Calculations on Ca2BiO2(AsO4) (Cmc21) with r2SCAN+rVV10 yield a total magnetic moment per atom of 0.0 μ_B/atom. Calculations on intermetallic Ti2V2Co (I4/mmm) with r2SCAN (remark: the magnetic order is undecided) yield a total magnetic moment per atom of 0.0 μ_B/atom.